Crystal & Space group & Theory & Polycrystalline shear wave velocity [km/s] & Debye temperature (elastic) [K] \\
\hline
AgAu3Sn4Sb4 & P-43m & optB88-vdW & 0.971 & 109.2 \\